formula  space group  system  method  remark  shortest Al–Al distance [Å]  smallest separation between any aluminum atom and its nearest zirconium neighbour [Å]  shortest Zr–Zr distance [Å]
Zr3Al  Pm-3m, #221  anti-site disordering, degree of long-range order η = 0.00, 1 for perfect order, 0 for a random alloy  PBEsol  a cell changed shape, which a film might not allow  2.75  2.74  2.81